{"compound": "Pd6NiIn2", "space_group": "C2/m", "method": "PBEsol", "enthalpy of formation [eV per atom]": -0.32}
{"compound": "Ni5Fe4", "space_group": "I4/mmm", "method": "MACE-MPA-0 (machine-learned potential)", "softest optical mode frequency at q = 0 (negative if unstable) [cm^-1]": 148.4}
{"compound": "PbTiSe", "space_group": "P4/nmm", "system": "constrained to the TiGeSe lattice", "method": "r2SCAN", "density of states within about 0.2 eV of the Fermi energy [states/eV per atom]": 0.429}
{"compound": "PtIrMnTi", "space_group": "Pmmm", "method": "LDA", "average volume per atom [Å³/atom]": 13.4}
{"compound": "Al3Co2W3", "space_group": "P-62m", "system": "under biaxial strain of -1.2% in the (11-20) plane", "method": "HSE06", "average volume per atom [Å³/atom]": 14.0}
{"compound": "Ga6InSb7", "space_group": "R3", "method": "r2SCAN", "directional harmonic mean hole mass ⟨1/mh*⟩⁻¹ [mₑ]": 0.049}
{"compound": "Zn3MgSe3Te", "space_group": "R3m", "method": "MACE-MPA-0 (machine-learned potential)", "remark": "without LO-TO splitting", "highest-frequency Γ mode without LO–TO splitting [cm^-1]": 278}
{"compound": "FeSc3N", "space_group": "Pm-3m", "method": "r2SCAN", "ρ_calc [g/cm^3]": 4.033, "average nearest-neighbor distance [angstrom]": 2.374, "unit cell dimension a [angstrom]": 4.385, "average Fe-site bond length (12 nearest neighbors) [angstrom]": 3.100}
{"compound": "Rh5Mn", "space_group": "Cmmm", "method": "MACE-MPA-0 (machine-learned potential)", "remark": "without LO-TO splitting", "highest-frequency Γ mode without LO–TO splitting [cm^-1]": 213}
{"compound": "Pb2IrCa", "space_group": "Cmcm", "system": "under biaxial strain of -1% in the (001) plane", "method": "HSE06", "density of states within about 0.2 eV of the Fermi energy [states/eV per atom]": 0.382, "energy relative to the unstrained structure [meV atom⁻¹]": 1.344, "half-trace of the in-plane stress tensor (compression negative) [GPa]": -0.951}
{"compound": "GaIrV3Te8", "space_group": "R3m", "method": "PBEsol", "density of states within about 0.4 eV of the Fermi energy [states/eV per atom]": 0.538, "near-EF spin polarization [%]": -23.34, "highest spin magnetic moment among all atomic sites [Bohr magnetons]": 0.516}
{"compound": "Ba2Pt2Au2BiAsSn2", "space_group": "Pm", "method": "LDA", "remark": "doubtful", "density of states within about 0.2 eV of the Fermi energy [states/eV per atom]": 0.333}